Computed values

With binary-encounter-Bethe (BEB) theory on Hartree-Fock orbitals with an ωB97M-V threshold, we obtain for gaseous GaHBr2 (name: dibromohydridogallium) (remark: not checked against measurements) an electron-impact ionization rate coefficient (Maxwellian electrons, kT = 2 eV) of 2.8e-16 m³/s, an electron-impact ionization rate coefficient (Maxwellian electrons, kT = 3 eV) of 2.5e-15 m³/s, an electron-impact ionization rate coefficient (Maxwellian electrons, kT = 5 eV) of 1.7e-14 m³/s and an electron-impact ionization rate coefficient (Maxwellian electrons, kT = 10 eV) of 8.5e-14 m³/s.